Calculated properties

hybrid DFT (HSE06) run on Ca₄Au₃Sb (I4/mmm, No. 139) finished: volume per atom = 25 Å3/atom
MACE-MPA-0+D3(BJ) (machine-learned potential) run on Cd₄AsSe₂I (Aem2, No. 39) finished: volume per atom = 31 Å3/atom